crystal	symmetry	case	method	remark	surface energy [J/m2]
CaCuBi	P4/nmm	(100) surface, 11.3 Å film	DFT (PBEsol)	-	0.71
TaRu2(001) surface	I41/amd, #141	18.0 Å slab	DFT (PBEsol)	-	2.99
LaAgZn2(001) surface	Pnma, #62	15.3 Å slab	r2SCAN meta-GGA	-	0.91
CsAlH2(100) surface	Cmcm, #63	5.9 Å slab	vdW-DF3-opt2	doubtful: it includes the strain energy of another functional's geometry	0.35
AgF2H(11-20) surface	R-3m, #166	5.5 Å slab	SevenNet-0+D3(BJ) (machine-learned potential)	-	0.31
Mg2La3Ag(101) surface	P4/mmm, #123	11.0 Å slab	HSE06 hybrid DFT	doubtful: it includes the strain energy of another functional's geometry	0.91
Sc3NiAu2(10-10) surface	P-3m1, #164	12.1 Å slab	r2SCAN meta-GGA	-	1.39
MnNi4Ge(100) surface	C2/m, #12	7.5 Å slab	HSEsol	doubtful: it includes the strain energy of another functional's geometry	1.91
HfPdCuSi2(100) surface	I-4m2, #119	3.8 Å slab	PET-OMat-S (machine-learned potential)	-	1.70
InSbTe2(10-10) surface	R-3m, #166	5.1 Å slab	MACE-MPA-0 (machine-learned potential)	-	0.18
Ba3SiO	Pnma	(001) surface, 11.1 Å film	PET-OMat-S (machine-learned potential)	-	0.31
NbPdSi(010) surface	Pnma, #62	5.6 Å slab	HSE06 hybrid DFT	doubtful: it includes the strain energy of another functional's geometry	2.51